Simulation summary

r2SCAN predicts that MoRu in P-6m2 ((0001) biaxial strain, ε = -3.6%) has a density of states within about 0.2 eV of the Fermi energy of 0.727 states/eV per atom, a ⟨vF⟩ of 6.287 10⁵ m/s, a strain energy Es of 82.63 meV per atom and a mean in-plane stress σ∥ (positive = tensile) of -26.77 GPa.

r2SCAN predicts that AgCu2In in F-43m has a density of states within about 0.2 eV of the Fermi energy of 0.253 states/eV per atom and a ⟨vF⟩ of 13.50 10⁵ m/s.

PBE gives ZrTiN2 in R-3m (+1.6% biaxial strain in the (0001) plane, other dimensions held) a density of states within about 0.2 eV of the Fermi energy of 0.402 states/eV per atom.

WC gives RhCuAl6 in P-6m2 (under an applied pressure of 2.5 GPa) a density of states within about 0.2 eV of the Fermi energy of 0.344 states/eV per atom.

PBE+D3 predicts that Ga5AsSb4 in P4/mmm (remark: doubtful) has a density of states within about 0.2 eV of the Fermi energy of 0.443 states/eV per atom.

RPBE gives SrIr2 in Fd-3m a density of states within about 0.2 eV of the Fermi energy of 1.119 states/eV per atom.

PBEsol gives Ca2Pb3Sn3 in P-4m2 (remark: doubtful) a density of states within about 0.2 eV of the Fermi energy of 0.424 states/eV per atom.

PBE gives TiNiSi4 in R-3m a density of states within about 0.2 eV of the Fermi energy of 0.342 states/eV per atom.

optB86b-vdW gives CoIr2Si6 in P-3m1 (-1% uniaxial strain parallel to [1-100]) a density of states within about 0.2 eV of the Fermi energy of 0.325 states/eV per atom, a strain energy Es of 0.580 meV per atom and an applied uniaxial stress (σ > 0 for tension) of -1.199 GPa.

r2SCAN predicts that a sheet of Sn2HfTe4Se2 has a density of states within about 0.2 eV of the Fermi energy of 0.256 states/eV per atom.

PBEsol gives cubic LaCoO3 in Pm-3m (at 6 GPa) a density of states within about 0.2 eV of the Fermi energy of 0.799 states/eV per atom, a spin polarisation in the vicinity of the Fermi level of -78.50 % and a maximum local spin moment of 1.201 μB.

PBE predicts that Ba2ZrRuO6 in I4/mmm (constrained to the Sr2ZrRuO6 lattice) has a density of states within about 0.2 eV of the Fermi energy of 0.248 states/eV per atom, a spin polarisation in the vicinity of the Fermi level of -94.82 % and a maximum local spin moment of 1.380 μB.

PBEsol gives hcp aluminum a density of states within about 0.2 eV of the Fermi energy of 0.423 states/eV per atom and a ⟨vF⟩ of 14.68 10⁵ m/s.

revTPSS gives TaWMoAs3 in Amm2 a density of states within about 0.2 eV of the Fermi energy of 0.511 states/eV per atom.

optB88-vdW gives KCuF2 in P4/mmm (remark: doubtful) a density of states within about 0.2 eV of the Fermi energy of 0.229 states/eV per atom.

rev-vdW-DF2 gives TiCrCSi in R3m (under an applied pressure of 6 GPa) a density of states within about 0.2 eV of the Fermi energy of 0.944 states/eV per atom and a ⟨vF⟩ of 2.314 10⁵ m/s.

r²SCAN+rVV10 gives a sheet of WMoTe4 a density of states within about 0.2 eV of the Fermi energy of 0.124 states/eV per atom.

PBEsol gives AlP2 in P6/mmm (remark: doubtful) a density of states within about 0.2 eV of the Fermi energy of 0.414 states/eV per atom.

r2SCAN gives cubic perovskite SrNbO3 in Pm-3m (remark: doubtful) a density of states within about 0.2 eV of the Fermi energy of 0.237 states/eV per atom.

PBEsol gives CoNiSi4 in P4/mmm (-3% biaxial strain in the (001) plane) a density of states within about 0.2 eV of the Fermi energy of 0.180 states/eV per atom, a strain energy Es of 16.39 meV per atom and a mean in-plane stress σ∥ (positive = tensile) of -6.944 GPa.

r2SCAN gives CuSnP2 in I-42d a density of states within about 0.2 eV of the Fermi energy of 0.477 states/eV per atom.

PBE gives Fe2IrNi in P2/m (remark: not the ground state) a density of states within about 0.2 eV of the Fermi energy of 1.208 states/eV per atom, a ⟨vF⟩ of 2.649 10⁵ m/s, a spin polarisation in the vicinity of the Fermi level of -0.75 % and a maximum local spin moment of 2.595 μB.

AM05 predicts that rocksalt zirconium nitride has a density of states within about 0.2 eV of the Fermi energy of 0.324 states/eV per atom and a ⟨vF⟩ of 10.42 10⁵ m/s.

PBE+D3(BJ) gives VAsBr in P3m1 (+2% uniaxial strain along [1-100]) a density of states within about 0.2 eV of the Fermi energy of 0.707 states/eV per atom, a ⟨vF⟩ of 1.898 10⁵ m/s, a spin polarisation in the vicinity of the Fermi level of 36.82 %, a maximum local spin moment of 0.809 μB, a strain energy Es of 1.476 meV per atom and an applied uniaxial stress (σ > 0 for tension) of 1.126 GPa.